DFT results

- non-crystalline SiO₂ with 4.1 surface OH groups per square nanometer, reaction OH* + CF3C2H4SH → C3H4F3S* + H2O, lateral cell area: 1.45 nm²: r2SCAN+rVV10 (remark: one patch of a glass that a learned potential made; the slab has a lower form) length of the new Si-S bond in the product 2.13 Å